At the r²SCAN level, lithium copper oxide (Li3CuO2) (space group Ibam) shows a theoretical E_gap of 2.17 eV. According to r²SCAN, Pd2Ag4Au3 intermetallic (space group C2/m) has a stiffness coefficient c46 of 3.5 GPa. According to r2SCAN+rVV10, BaPtBi intermetallic (space group C2/m) has an electric field gradient Vzz at Ba of -7.07 ×10²¹ V/m², an electric field gradient asymmetry η at the barium nucleus of 0.48, a size of the Ba NMR quadrupolar coupling CQ of 40.3 MHz, a highest-frequency Ba NQR line of 20.9 MHz, an electric field gradient Vzz at Bi of -46.1 ×10²¹ V/m² and an electric field gradient asymmetry η at the bismuth nucleus of 0.76. At the r2SCAN+rVV10 level, C18H9Cl2N3O3 (space group P-1) shows a V/N of 11.1 Å3/atom. According to r²SCAN, lanthanum iron germanide (LaFe2Ge2) (space group I4/mmm) has a net spin moment of 1.09 μB per atom. According to r2SCAN+rVV10 shifted to the HSE06 gap, C7H5ClN2O2 (space group P-1) has a refractive index in the long-wavelength limit of 1.82, a high-frequency dielectric constant of 3.32, a 589 nm refractive index of 1.91, a birefringence Δn at long wavelengths of 0.570, a birefringence value (Δn) at λ = 589 nm of 0.699 and a Vd of 11. At the r²SCAN level, lautite (CuAsS) shows a ratio of bulk modulus to shear modulus of 2.21, a longitudinal sound velocity of 5.00 km s⁻¹, a transverse sound velocity of 2.66 km s⁻¹, an average speed of sound of 2.97 km s⁻¹, a ΘD of 330 K and a lower limit of lattice thermal conductivity of 0.80 W/mK. At the r²SCAN level, hafnium nickel silicide (HfNi4Si2) (space group P42/mnm) shows an ε2^inter(3 eV) of 9.5 and an ε2^inter(5 eV) of 8.9.